Calculated properties

According to HSE06, Ag12Zn3Ga (space group P4/mmm) has a near-Fermi-level density of states (DOS, window half-width ≈ 0.4 eV) of 0.249 states/eV per atom. According to N12-SX, MoP2 (space group Cmc21) has a near-Fermi-level density of states (DOS, window half-width ≈ 0.4 eV) of 0.126 states/eV per atom. According to PBEsol, TaNbSi (space group Fmmm) has a near-Fermi-level density of states (DOS, window half-width ≈ 0.4 eV) of 0.652 states/eV per atom. According to v2-sregTM, the neutral point defect Sn(Te) (next to 2 Re and 1 Sn) in Re3SnS4Te4 (space group R3m) (24-atom host supercell) has a near-Fermi-level density of states (DOS, window half-width ≈ 0.4 eV) of 0.419 states/eV per atom. According to r²SCAN+rVV10, Cu substituting for Ti (site 2 of 2) in D024 TiPt3 (space group P63/mmc) (1 in 8) has a near-Fermi-level density of states (DOS, window half-width ≈ 0.4 eV) of 0.507 states/eV per atom. According to HSE06, Zn substituting for Pt (next to 2 Al, 4 Pt, 4 Sc and 1 Si) in Sc2Pt4AlSi (space group Amm2) (1 in 24) has a near-Fermi-level density of states (DOS, window half-width ≈ 0.4 eV) of 0.219 states/eV per atom. At the LDA level, La3Ni3Ge2 (space group Cmcm) shows a near-Fermi-level density of states (DOS, window half-width ≈ 0.4 eV) of 0.820 states/eV per atom. At the PBEsol level, the point defect Pd(Ni) (next to 4 Cu, 1 Sb and 3 Sn) in Ni6Cu3Sn2Sb (space group P-3m1) (1 in every 24 substituted) shows a near-Fermi-level density of states (DOS, window half-width ≈ 0.4 eV) of 0.537 states/eV per atom. At the r2SCAN level, Cd substituting for Au in Ca4AuAg2In (space group R-3m) (1 in 4) shows a near-Fermi-level density of states (DOS, window half-width ≈ 0.4 eV) of 0.549 states/eV per atom. At the revTPSS level, the neutral point defect Ag(Pd) in Ca4PdAg (space group P4/mmm) (24-atom host supercell) shows a near-Fermi-level density of states (DOS, window half-width ≈ 0.4 eV) of 0.631 states/eV per atom. According to HSE06, VWGeSi3 (space group Amm2) has a near-Fermi-level density of states (DOS, window half-width ≈ 0.4 eV) of 0.271 states/eV per atom. At the r²SCAN+SOC level, the point defect Bi(As) in Cu3AsSe4 (space group I-42m) (1 in every 4 substituted) shows a near-Fermi-level density of states (DOS, window half-width ≈ 0.4 eV) of 0.416 states/eV per atom. At the LDA level, a neutral Sn-on-Hf antisite in HfSnS2Te2 (space group P3m1) (24-atom cell) shows a near-Fermi-level density of states (DOS, window half-width ≈ 0.4 eV) of 0.307 states/eV per atom. According to MS-B86bl, Y5N (space group R-3m) has a near-Fermi-level density of states (DOS, window half-width ≈ 0.4 eV) of 1.102 states/eV per atom. According to r2SCAN, the point defect Mg(Mn) in NbVMn2 (space group P4/mmm) (25% Mg doping) has a near-Fermi-level density of states (DOS, window half-width ≈ 0.4 eV) of 0.655 states/eV per atom. At the OFR2 level, the neutral point defect Ca(Al) (next to 2 Al and 4 Ir) in Ca2Ir2Al3 (space group C2/m) (28-atom host supercell) shows a near-Fermi-level density of states (DOS, window half-width ≈ 0.4 eV) of 0.477 states/eV per atom. At the HSE12 level, the point defect Mg(Bi) in SrPd2Bi (space group R-3m) (1 in every 8 substituted) (remark: doubtful) shows a near-Fermi-level density of states (DOS, window half-width ≈ 0.4 eV) of 0.319 states/eV per atom. At the LDA level, the point defect As(Ti) in B11 TiAu (1 in every 16 substituted) shows a near-Fermi-level density of states (DOS, window half-width ≈ 0.4 eV) of 0.617 states/eV per atom. According to HSE06, the point defect Y(Th) (8-fold site) in Th5Pb3 (space group P63/mcm) (1 in every 20 substituted) has a near-Fermi-level density of states (DOS, window half-width ≈ 0.4 eV) of 0.554 states/eV per atom. According to AM05, HfTi9Ge6 (space group P312) has a near-Fermi-level density of states (DOS, window half-width ≈ 0.4 eV) of 0.775 states/eV per atom. At the WC level, the neutral point defect V(Ba) (9-fold site) in Ba6Au2Al (space group Fmmm) (27-atom host supercell) shows a near-Fermi-level density of states (DOS, window half-width ≈ 0.4 eV) of 0.820 states/eV per atom. At the HISS level, the point defect Pb(Pd) in Pd2TeSe6 (space group P-31m) (1 in every 6 substituted) shows a near-Fermi-level density of states (DOS, window half-width ≈ 0.4 eV) of 0.251 states/eV per atom. According to vdW-DF, the point defect Sr(Ba) in BaPt2Ga2 (space group I4/mmm) (1 in every 5 substituted) has a near-Fermi-level density of states (DOS, window half-width ≈ 0.4 eV) of 0.510 states/eV per atom. At the PBEsol level, a neutral Pd vacancy (site 6 of 7) in Pt2Pd13 (space group P-1) (30-atom cell) shows a near-Fermi-level density of states (DOS, window half-width ≈ 0.4 eV) of 1.651 states/eV per atom.